{"formula": "Y2CSe", "sg": "R-3m", "xc": "HSEsol", "calculated band gap E_g [eV]": 0.31}
{"formula": "TiAl6", "sg": "C2/m", "xc": "DFT-HSE06", "calculated band gap E_g [eV]": 0.00}
{"formula": "Nb2Co", "sg": "I4/mcm", "case": "(101) surface, 9.6 Å film", "xc": "HISS+SOC", "calculated band gap E_g [eV]": 0.00}
{"formula": "Rh3NiGa2", "sg": "P4/mmm", "case": "(110) surface, thickness t = 8.4 Å", "xc": "DFT-r2SCAN", "calculated band gap E_g [eV]": 0.00}
{"formula": "Ca2CdSbBi", "sg": "Cmc21", "xc": "DFT-HSE06", "calculated band gap E_g [eV]": 0.43}
{"formula": "KAu3Sn3", "sg": "Pmmn", "case": "(100) surface, thickness t = 4.7 Å", "xc": "DFT-HSE06", "remark": "doubtful: the gap is so narrow that the bands may be crossed or inverted", "calculated band gap E_g [eV]": 0.12}
{"formula": "ZrNb3CN3", "sg": "P3m1", "xc": "r2SCAN+SOC", "calculated band gap E_g [eV]": 0.00}
{"formula": "4H-SiC", "sg": "P63mc", "case": "(10-10) surface, 8.0 Å film with H-terminated surfaces", "measured": "bulk SiC (4H, P63mc): band gap = 3.2 eV (300 K)", "xc": "DFT-PBEsol", "calculated band gap E_g [eV]": 2.63}
{"formula": "RbCO", "sg": "Fmmm", "xc": "DFT-HSE06", "calculated band gap E_g [eV]": 3.39}
{"formula": "Tl2LiAgBr2Cl2", "sg": "Pmm2", "xc": "BEEF-vdW", "calculated band gap E_g [eV]": 2.14}
{"formula": "V2PtSi2", "sg": "P4/mbm", "case": "(100) surface, thickness t = 9.3 Å", "xc": "vdW-DF3-opt2", "calculated band gap E_g [eV]": 0.00}
{"formula": "Mg4Pt2InAl", "sg": "P-6m2", "case": "(11-20) surface, thickness t = 9.0 Å", "xc": "DFT-HSE06", "calculated band gap E_g [eV]": 0.00}